Calculated properties

r2SCAN+rVV10 predicts that c-ZrO2 (remark: doubtful: it includes the strain energy of another functional's geometry) has a heat of formation of -3.8 eV per atom. Experiment gives ZrO2 (monoclinic, P21/c) a formation enthalpy of -261.5 kcal/mol, or -3.78 eV/atom (298 K).